Simulation summary

- tetragonal Cs3MnBr5 in I4/mcm: HSE06 hybrid DFT max. atomic spin moment m_s 4.493 μB
- tetragonal SbAlP2 in P-4m2: RPBE mean atomic volume 26.2 Å³/atom
- monoclinic ordered AlAs0.875Sb0.125 in Pm, -1% biaxial strain in the (001) plane: DFT (PBEsol) first-shell Sb bond distance (max.) 2.630 Å, ε_⊥ (normal to the (001) plane) 0.848 %
- H2ZnO2, nanosheet, +1% biaxial strain in its plane: PBE+D3 CBM depth below vacuum 1.22 eV